1. monoclinic Pt2S3Se3Zr (Cm): r²SCAN+D3(BJ) conduction-band effective mass 0.49 m_0
2. orthorhombic PbSeTe3Zn3 (Pmm2): HSE06 conduction-band effective mass 0.26 m_0
3. monoclinic B2BaMgO6Sr (Cm): r²SCAN conduction-band effective mass 0.67 m_0
4. La2PbSnO6 (R-3): TM conduction-band effective mass 0.94 m_0
5. CsRbLiRhBr6 (P3m1): MN15-L conduction-band effective mass 1.06 m_0
6. orthorhombic BGaP2 (Pmc2_1): MS1 conduction-band effective mass 0.31 m_0
7. rhombohedral ClFISc (R3m): rVV10 (remark: doubtful) conduction-band effective mass 1.23 m_0
8. monoclinic AlCu3Ga2S6 (C2/m): LDA+U (remark: doubtful) conduction-band effective mass 0.34 m_0
9. cubic K2NbO6Sb (Fm-3m): r²SCAN conduction-band effective mass 0.34 m_0
10. monoclinic BrI4InK4 (Cm): PBEsol (remark: doubtful) conduction-band effective mass 0.40 m_0
11. Rb3Al2GaBi3H3 (R3): HSE06 conduction-band effective mass 0.06 m_0
12. cubic AsBa2LuO6 (Fm-3m): PBEsol conduction-band effective mass 0.37 m_0
13. cubic AlO6Sr2V (Fm-3m): MS2 (remark: doubtful) conduction-band effective mass 1.31 m_0
14. SrBaNI (P-3m1): LDA conduction-band effective mass 0.86 m_0
15. tetragonal As4CdMgSi2 (I-4): r²SCAN+D3(BJ) conduction-band effective mass 0.23 m_0
16. Na2YBiTe2Se2 (P2/m): mTASK (remark: doubtful) conduction-band effective mass 0.33 m_0
17. Al6BAs7 (R3m): HSE06 conduction-band effective mass 0.15 m_0
18. tetragonal LaMg2NbO6 (I4/m): vdW-DF conduction-band effective mass 0.35 m_0
19. orthorhombic Ag2PdS2 (Cmc2_1): HSE06 (remark: doubtful: it relaxed to a cell whose proportions differ from the given one's by over 8%) conduction-band effective mass 0.29 m_0
20. NbMnFeSn (F-43m): r²SCAN conduction-band effective mass 0.36 m_0
21. monoclinic InN6Sc2Y3 (P2/m): PBEsol conduction-band effective mass 0.23 m_0
22. monoclinic CdHgMg2S5Zn (Cm): PBEsol conduction-band effective mass 0.18 m_0
23. triclinic Al7GaS14Sr2 (P1): r²SCAN+rVV10 (remark: doubtful) conduction-band effective mass 1.96 m_0
24. monoclinic O8TiW2 (C2/m): LDA conduction-band effective mass 1.01 m_0
25. hexagonal RbSbZn (P6_3/mmc): PBEsol conduction-band effective mass 0.05 m_0
26. Sr2Au2AsPO8 (Amm2): HSE06 conduction-band effective mass 0.44 m_0
27. Mg3ZnTi2O8 (R-3m): PBEsol conduction-band effective mass 3.78 m_0
28. trigonal Ag2S2Sr (P-3m1): HSE06 conduction-band effective mass 0.21 m_0
29. cubic AuBaCaSb (F-43m): r²SCAN conduction-band effective mass 0.17 m_0
30. tetragonal Cd3SnTe4 (I-42m): PBEsol conduction-band effective mass 0.24 m_0
31. monoclinic AuCsSeTeZn (C2/m): r²SCAN conduction-band effective mass 0.33 m_0
32. triclinic BrCl3ORbV (P1): PBEsol (remark: doubtful) conduction-band effective mass 3.00 m_0